Calculated properties

Calculations on an O atom (bonded to 1 Ga and 3 Zn; 3.08 Å from the defect) at an O vacancy (charge 0; the missing O was bonded to 4 Zn; nearest metals Zn at 1.5 Å, Zn at 1.7 Å, Zn at 2.4 Å, Zn at 2.9 Å and Zn at 3.0 Å) in amorphous Ga-Zn oxide (Ga:Zn = 1:5) with LAK on r²SCAN geometries (remark: such values missed their lab check; a learned potential made the glass; includes a lasting rearrangement of the glass) yield a quadrupole coupling C_Q of ¹⁷O of -2.95 MHz.
Calculations on an O atom (bonded to 1 In and 2 Ga; 3.93 Å from the defect) at an O vacancy holding two H (charge 0; as two H on metals; the missing O was bonded to 1 In and 2 Ga; nearest metals Ga at 1.6 Å, Ga at 2.1 Å, In at 2.4 Å, Ga at 3.2 Å and Ga at 3.6 Å) in amorphous InGaO_x (In/Ga = 1/5) with r²SCAN (remark: such values missed their lab check; a learned potential made the glass) yield a quadrupole coupling C_Q of ¹⁷O of 5.19 MHz and a field-gradient asymmetry η of 0.35.
Calculations on an O atom (bonded to 3 Ga at 1.81 to 1.97 Å) (the higher in coupling of 2 such) in amorphous InGaO_x (In/Ga = 1/2) (defect-free quenched configuration #4) with r²SCAN with semicore states (remark: such values missed their lab check; a learned potential made the glass) yield a quadrupole coupling C_Q of ¹⁷O of 5.35 MHz.
Calculations on an O atom (bonded to 2 In and 1 Zn; 3.62 Å from the defect) at interstitial H (charge +1; as a hydroxyl; nearest metals Ga at 2.3 Å, Zn at 2.3 Å, Ga at 2.4 Å, Ga at 2.5 Å and In at 2.8 Å) in amorphous In-Ga-Zn oxide (In:Ga:Zn = 1:4:1) with HSE06 on r²SCAN geometries (remark: such values missed their lab check; a learned potential made the glass) yield a quadrupole coupling C_Q of ¹⁷O of 5.26 MHz.
With LAK on r²SCAN geometries, we obtain for an O atom (bonded to 3 Ga and 1 Zn; to 2 Ga and 1 Zn without the defect; 2.70 Å from the defect) at interstitial H (charge -1; as a hydroxyl; nearest metals Zn at 2.5 Å, In at 2.6 Å, In at 2.8 Å, In at 2.9 Å and In at 3.3 Å) in amorphous In-Ga-Zn-O (In:Ga:Zn = 10:1:1) (remark: such values missed their lab check; a learned potential made the glass; it may ionize in a larger cell; metals trap two of the electrons, and in HSE06 such forms are almost never as stable as charge +1) a quadrupole coupling C_Q of ¹⁷O of -3.52 MHz.
With LAK on r²SCAN geometries, we obtain for an O atom (neighbours Ga at 1.78 Å (which has 4 O), Ga at 1.83 Å (6 O); 3.28 Å from the defect) at an O vacancy holding one H (charge +1; as H on metal; the missing O was bonded to 3 Ga; nearest metals Ga at 1.6 Å, Ga at 1.9 Å, Ga at 3.0 Å, Ga at 3.2 Å and Ga at 3.6 Å) in amorphous GaZnO_x (Ga/Zn = 5/1) (remark: such values missed their lab check; a learned potential made the glass; includes a lasting rearrangement of the glass; the sign means little, as η is near 1) a quadrupole coupling C_Q of ¹⁷O of -3.96 MHz and a field-gradient asymmetry η of 0.99.
With LAK on r²SCAN geometries, we obtain for an O atom (bonded to 4 In at 2.14 to 2.27 Å) in amorphous InZnO_x (In/Zn = 2/1) (defect-free quenched configuration #5) (remark: such values missed their lab check; a learned potential made the glass) a quadrupole coupling C_Q of ¹⁷O of 1.42 MHz.
With LAK on r²SCAN geometries, we obtain for an O atom (bonded to 2 In and 1 Zn; to 2 In and 2 Zn without the defect; 2.71 Å from the defect) at interstitial H (charge +1; as a hydroxyl; nearest metals Zn at 2.3 Å, In at 2.7 Å, Zn at 2.8 Å, In at 2.9 Å and Zn at 3.0 Å) in amorphous InZnO_x (In/Zn = 1/2) (remark: such values missed their lab check; a learned potential made the glass; includes a lasting rearrangement of the glass) a quadrupole coupling C_Q of ¹⁷O of 4.77 MHz.